DFT results

YScGaN3 (P3m1), -2.25% (0001) biaxial strain | mBJ (remark: doubtful) | direction-averaged hole mass mh (harmonic mean): 0.684 m₀
Mg4H5F3 (Imm2) | GLLB-SC | direction-averaged hole mass mh (harmonic mean): 1.638 m₀
aluminum nitride, (0001) in-plane biaxial strain of -2.25%, no out-of-plane cell relaxation | AM05 | direction-averaged hole mass mh (harmonic mean): 0.784 m₀ | energy relative to the unstrained structure: 17.61 meV atom⁻¹ | average of the two in-plane principal stresses (tension taken as positive): -12.60 GPa
BeCdZnTe3 (P3m1) | PBEsol+D3(BJ) | direction-averaged hole mass mh (harmonic mean): 0.253 m₀
potassium auride oxide (Pm-3m), -1.5% (001) biaxial strain | PBEsol (remark: doubtful) | direction-averaged hole mass mh (harmonic mean): 1.831 m₀
zincblende boron phosphide, -1.2% (001) biaxial strain | WC | direction-averaged hole mass mh (harmonic mean): 0.278 m₀
K2PdC2 (P-3m1), [0001] axis strained by +1.5%, remaining dimensions unchanged | PBEsol (remark: doubtful) | direction-averaged hole mass mh (harmonic mean): 0.798 m₀
antiperovskite Ca3NSb | TASK | direction-averaged hole mass mh (harmonic mean): 0.274 m₀